Computed values

Formula & Symmetry & System & Method & Remark & Result \\
\hline
tetragonal SrPtZn & P4/nmm, #129 & (100) slab, 8.7 Å film & r2SCAN & doubtful & N(E) within ~0.2 eV of EF 0.369 states/eV per atom \\
HfZrAuAg & P4mm & - & PBEsol & - & N(E) within ~0.2 eV of EF 0.515 states/eV per atom; ⟨vF⟩ 4.778 10⁵ m/s; isotropic shear modulus μ (Hill approximation) 61.18 GPa; E_VRH 160.0 GPa; second-order elastic constant C11 185.5 GPa; second-order elastic constant C12 117.8 GPa \\